Computed values

4H-SiC (P63mc), Ta on Si's site, 4H polytype, quasi-cubic (k) Si site, charge +1 by r²SCAN → off-center displacement of Ta 0.06 Å